PBEsol gives Fe2Ni12AlGa (I4/mmm) a density of states within about 0.4 eV of the Fermi level of 0.796 states/eV per atom, a spin polarisation near the Fermi level of -34.31 % and a largest spin moment on one atom of 2.828 μB.

DD-PBE0 predicts that Ba2BiAsO6 (Fm-3m) has a theoretical band gap of 2.70 eV.